{"formula": "CdHg2Zn2S5", "sg": "#44", "case": "+0.75% biaxial strain parallel to (010)", "xc": "r2SCAN meta-GGA", "longest Hg bond length in the first coordination shell [angstrom]": 2.569, "εzz (z normal to the (010) plane) [%]": -0.673}